Computed values

Task: estimate the DFT-LDA result for a neutral Ru vacancy (V_Ru) (site 1 of 2) in Ru2WNbO8 (Pmmm, no. 47) (36-atom cell, from the pure elements) (remark: doubtful: it includes the strain energy of another functional's geometry).
Answer: defect formation energy 0.5 eV

Q: What does r2SCAN+rVV10 give for the (110) surface of AlFe5V4 (P4/mmm, no. 123) (8.0 Å film) (remark: doubtful)?
A: The net moment is 0.4 μB/atom.

Task: estimate the WC result for LiBa2CuP2 (P-6m2).
Answer: mean electron mass 0.47 m_e

Q: What does WC give for TaMg2N3 (C2/m, no. 12) (remark: doubtful: it includes the strain energy of another functional's geometry)?
A: The energy of formation is -1.2 eV/atom.

Task: estimate the DFT-LDA result for a neutral Cd vacancy (V_Cd) (next to 1 O) in Cd2OS (P3m1, no. 156) (36-atom cell).
Answer: calculated gap between filled and empty levels 0.000 eV

Task: estimate the HSE06 hybrid DFT result for the (100) surface of Ag2SnS2Se (Cmc21) (18.3 Å film).
Answer: surface energy 0.1 J/m2

Task: estimate the DFT (PBEsol) result for ZrHf3Se4H8 (R3m, no. 160).
Answer: energy of formation -0.9 eV/atom

Q: What does HSE06 hybrid DFT give for the (010) surface of RuSeTe (P21/c, no. 14) (12.3 Å film)?
A: The electron affinity is 4.3 eV.

Q: What does r2SCAN+rVV10 give for GaLaSe2 (Cmcm, no. 63)?
A: The density of states within about 0.2 eV of the Fermi level is 0.140 states/eV per atom.

Q: What does BEEF-vdW give for P at the Si position (P_Si) (site 1 of 2) in MoNbSi2C4 (P3m1, no. 156) (1 in 8)?
A: The substitution energy is 0.7 eV.

Task: estimate the HSE06 hybrid DFT result for CoPt5 (Cmmm).
Answer: net moment 0.7 μB/atom

Task: estimate the HSE06 hybrid DFT result for Ti at the Zr position (Ti_Zr) (16-fold site) in Al2CuZr (C2/m, no. 12) (1 in 9).
Answer: density of states within about 0.4 eV of the Fermi level 0.238 states/eV per atom